formula & functional & remark & result \\
\hline
Al(111) on NaF(110) (rock salt structure) & r2SCAN+rVV10 & this method failed a lab check: a work of adhesion's change between two substrates & work of separation 0.630 J/m²; work of adhesion (at most twice the metal's surface energy) 0.634 J/m²; contact angle 113 degrees \\
hexagonal ZnO (10-10) covered by trigonal Cs2PtC2 (11-20), lattice match 2 & r2SCAN+rVV10 & - & work of separation 0.847 J/m²; shortest distance across 2.71 Å; interface dipole -2.12 eV \\
P212121 As2O5(110) on R-3 ZnTiO3(0001), fit 2 & r2SCAN+rVV10 with HSE06 band edges & - & valence offset (film less substrate) -0.227 eV; conduction offset (film less substrate) -1.20 eV \\
rhombohedral LiCoO2 (0001)/trigonal SiO2 (10-11), lattice match 3 & r2SCAN+rVV10 with HSE06 band edges & - & valence offset (film less substrate) 3.54 eV; conduction offset (film less substrate) -0.0671 eV \\